First-principles data

SnBi3S6 in #11 by r2SCAN+rVV10 → electric field gradient Vzz at Sn 3.63 ×10²¹ V/m², Sn-site field-gradient asymmetry parameter 0.32
ScLaTe2 in #166 by r2SCAN+rVV10 → electric field gradient Vzz at La -0.85 ×10²¹ V/m², La-site field-gradient asymmetry parameter 0.00, magnitude of CQ(La) 4.24 MHz, highest pure quadrupole resonance frequency of lanthanum 0.909 MHz, electric field gradient Vzz at Sc -0.22 ×10²¹ V/m², Sc-site field-gradient asymmetry parameter 0.00
GaCd2CuS4 in #8 by DFT-r2SCAN → electric field gradient Vzz at Cu 3.33 ×10²¹ V/m², Cu-site field-gradient asymmetry parameter 0.64, magnitude of CQ(Cu) 17.7 MHz, highest pure quadrupole resonance frequency of copper 9.45 MHz, electric field gradient Vzz at Ga -4.74 ×10²¹ V/m², Ga-site field-gradient asymmetry parameter 0.39
Ca2BiCrO6 in Cmc21 by r2SCAN+U → electric field gradient Vzz at Ca -2.82 ×10²¹ V/m², Ca-site field-gradient asymmetry parameter 0.94, magnitude of CQ(Ca) 2.78 MHz, highest pure quadrupole resonance frequency of calcium 0.539 MHz, electric field gradient Vzz at Bi -30.9 ×10²¹ V/m², Bi-site field-gradient asymmetry parameter 0.22
KBiF6 in Ia-3 by DFT-r2SCAN → electric field gradient Vzz at K 2.46 ×10²¹ V/m², K-site field-gradient asymmetry parameter 0.00, magnitude of CQ(K) 3.59 MHz, highest pure quadrupole resonance frequency of potassium 1.79 MHz, electric field gradient Vzz at Bi -4.09 ×10²¹ V/m², Bi-site field-gradient asymmetry parameter 0.00
Ti2W2Rh in I4/mmm by DFT-r2SCAN → electric field gradient Vzz at Rh -7.35 ×10²¹ V/m², Rh-site field-gradient asymmetry parameter 0.00
MnNi6In in P4/mmm by DFT-r2SCAN → electric field gradient Vzz at Mn -0.18 ×10²¹ V/m², Mn-site field-gradient asymmetry parameter 0.00, magnitude of CQ(Mn) 1.43 MHz, highest pure quadrupole resonance frequency of manganese 0.428 MHz, electric field gradient Vzz at In 0.83 ×10²¹ V/m², In-site field-gradient asymmetry parameter 0.00
Cu9Pd2La3 in #71 by DFT-r2SCAN → electric field gradient Vzz at Pd -4.07 ×10²¹ V/m², Pd-site field-gradient asymmetry parameter 0.53, magnitude of CQ(Pd) 64.9 MHz, highest pure quadrupole resonance frequency of palladium 18.6 MHz
NaLiNpSe3 in P21/m by r2SCAN+rVV10 → electric field gradient Vzz at Na 0.198 ×10²¹ V/m², Na-site field-gradient asymmetry parameter 0.58, magnitude of CQ(Na) 0.499 MHz, highest pure quadrupole resonance frequency of sodium 0.263 MHz, electric field gradient Vzz at Li 0.04 ×10²¹ V/m², Li-site field-gradient asymmetry parameter 0.38
Pd3NiZr3As4 in #6 by DFT-r2SCAN → electric field gradient Vzz at Ni 4.08 ×10²¹ V/m², Ni-site field-gradient asymmetry parameter 0.33, magnitude of CQ(Ni) 16.0 MHz, highest pure quadrupole resonance frequency of nickel 8.13 MHz
Be17Nb2 in #166 by DFT-r2SCAN → electric field gradient Vzz at Nb 0.53 ×10²¹ V/m², Nb-site field-gradient asymmetry parameter 0.00, magnitude of CQ(Nb) 4.13 MHz, highest pure quadrupole resonance frequency of niobium 0.689 MHz
Nb2TiS4 in #12 by DFT-r2SCAN → electric field gradient Vzz at Ti -2.36 ×10²¹ V/m², Ti-site field-gradient asymmetry parameter 0.12, magnitude of CQ(Ti) 14.1 MHz, highest pure quadrupole resonance frequency of titanium 3.01 MHz, electric field gradient Vzz at Nb -3.47 ×10²¹ V/m², Nb-site field-gradient asymmetry parameter 0.21
Mn3Ni12Cu in P4/mmm by DFT-r2SCAN → electric field gradient Vzz at Cu -0.31 ×10²¹ V/m², Cu-site field-gradient asymmetry parameter 0.00, magnitude of CQ(Cu) 1.67 MHz, highest pure quadrupole resonance frequency of copper 0.833 MHz
Pd6WV in #187 by DFT-r2SCAN → electric field gradient Vzz at V 1.24 ×10²¹ V/m², V-site field-gradient asymmetry parameter 0.00, magnitude of CQ(V) 1.55 MHz, highest pure quadrupole resonance frequency of vanadium 0.333 MHz, electric field gradient Vzz at W -17.3 ×10²¹ V/m², W-site field-gradient asymmetry parameter 0.00
ThCuNaTe3 in #63 by r2SCAN+rVV10 → electric field gradient Vzz at Na -0.27 ×10²¹ V/m², Na-site field-gradient asymmetry parameter 0.16, magnitude of CQ(Na) 0.674 MHz, highest pure quadrupole resonance frequency of sodium 0.338 MHz, electric field gradient Vzz at Cu -0.21 ×10²¹ V/m², Cu-site field-gradient asymmetry parameter 0.47
C16H6O8Pb2 in #12 by r2SCAN+rVV10 → electric field gradient Vzz at Pb -31.4 ×10²¹ V/m², Pb-site field-gradient asymmetry parameter 0.70